According to rev-vdW-DF2, the MoW2Ta3 (11-20) surface (space group P3m1) (9.1 Å film) (remark: doubtful) has an average DOS within approximately ±0.2 eV of the Fermi level of 0.803 states/eV per atom. At the HISS level, As substituting for Se in CoSe (space group P-3m1) (1 in 18) (remark: doubtful: the cells may be in different spin or electronic states, so their differences needn't come from the stated change) shows an average DOS within approximately ±0.4 eV of the Fermi level of 0.414 states/eV per atom. At the r²SCAN level, neutral As on the Ga site (next to 1 N) in Ga3B5N4As4 (space group Cm) (32-atom cell, from the pure elements) (remark: doubtful) shows an E_f of 0.93 eV. According to HSE, TlOsOCl4 (space group C2/m) has an average DOS within approximately ±0.2 eV of the Fermi level of 0.296 states/eV per atom. According to PET-MAD-S 1.6 (machine-learned potential), the In2V3HfC2 (11-20) surface (space group P3m1) (7.6 Å film) has a surface energy γ of 2.20 J m-2. According to MS1, a neutral Zn vacancy (site 2 of 2) in Zn2ScSbO6 (space group R3) (40-atom cell, from the pure elements) (remark: doubtful: it includes the strain energy of another functional's geometry) has an E_f of 5.27 eV. According to PET-OMat-S (machine-learned potential), the CuAgCo2 (11-20) surface (space group R3m) (6.5 Å film) has a surface energy γ of 1.43 J m-2. According to r²SCAN, a neutral Sb vacancy (5-fold site) in a sheet of BiSb2GaSe6 (20-atom cell, from the pure elements) has an E_f of 0.96 eV. According to GGA-PBEsol, Fe2CoRu5Ga8 (space group I4/mmm) has an average DOS within approximately ±0.4 eV of the Fermi level of 0.839 states/eV per atom, a near-EF spin polarization of -24.31 %, a largest single-site spin moment (m_max) of 1.227 Bohr magnetons and an alloy formation enthalpy from the P4/mmm parent compounds FeCo3Ga4 and FeRu3Ga4 of 1.899 meV/atom. At the AM05 level, ZrIrNi (space group P21/m) shows an average DOS within approximately ±0.4 eV of the Fermi level of 0.786 states/eV per atom. According to r²SCAN, a neutral Sr vacancy (site 2 of 3) in Au3Sr7 (space group P63mc) (40-atom cell) has a mean radial shift ⟨Δr⟩ of the defect's first neighbours (negative if inward) of 0.325 angstrom and a maximum displacement of a host atom from its unrelaxed position of 0.380 angstrom. According to r²SCAN, the (110) surface of NiO2F (space group C2221) (4.0 Å film) has an average DOS within approximately ±0.2 eV of the Fermi level of 0.279 states/eV per atom, a near-EF spin polarization of 100 % and a largest single-site spin moment (m_max) of 1.404 Bohr magnetons. According to r²SCAN, PdPtFe2 (space group P4/mmm) has a net magnetization of 1.73 μB per atom. According to r²SCAN, LaRuPd2Al4 (space group R-3m) has an average DOS within approximately ±0.4 eV of the Fermi level of 0.392 states/eV per atom. At the r2SCAN+SOC level, the palladium (311) surface (8.2 Å film) shows a work function of 4.97 eV. In the lab, Pd (Fm-3m) shows a work function of 4.99 eV (Richardson value, thermionic emission). According to MS-PBEl, TaAgS3 (space group Cmcm) has an average DOS within approximately ±0.4 eV of the Fermi level of 0.050 states/eV per atom. At the HSE level, SrRuCoAs2 (space group I-4m2) shows an average DOS within approximately ±0.4 eV of the Fermi level of 0.288 states/eV per atom. According to r²SCAN, a neutral Ni vacancy (next to 4 Co, 2 Ni and 6 Pd) in Ni5Pd5Co2 (space group C2/m) (36-atom cell) has an average DOS within approximately ±0.4 eV of the Fermi level of 0.979 states/eV per atom, a near-EF spin polarization of -72.75 %, a total magnetic moment per cell of 27.89 Bohr magnetons and a largest single-site spin moment (m_max) of 2.122 Bohr magnetons. At the HSE level, the nickel trifluoride (11-20) surface (space group R-3) (4.8 Å film) shows an ionization potential of 10.78 eV. At the rSCAN level, KRbSnI6 (space group Pc) (remark: doubtful: it includes the strain energy of another functional's geometry) shows an enthalpy of formation of -1.15 eV/atom. At the GGA-PBEsol level, Pt substituting for Ni (site 1 of 2) in FePdNi6 (space group P-6m2) (1 in 18) shows an average DOS within approximately ±0.4 eV of the Fermi level of 1.221 states/eV per atom, a near-EF spin polarization of -61.37 %, a total magnetic moment per cell of 21.02 Bohr magnetons and a largest single-site spin moment (m_max) of 2.925 Bohr magnetons. At the r²SCAN level, Ba on the La site in AgLa2F8 (space group C2/m) (1 in 6) shows a lattice parameter a of 7.346 angstrom, a b-axis lattice constant of 11.60 angstrom, a lattice constant c of 4.345 angstrom, a ⟨dNN⟩ (dopant site, 8-fold coordination) of 2.677 angstrom and a relative change in volume per atom of -8.955 %. At the HSE level, Pd2Ni2AgIn5 (space group P3m1) (remark: doubtful: it includes the strain energy of another functional's geometry) shows an enthalpy of formation of -0.35 eV/atom. According to GGA-PBEsol, Ti8Zn (space group I4/mmm) has a cell volume per atom of 16.2 Å3/atom.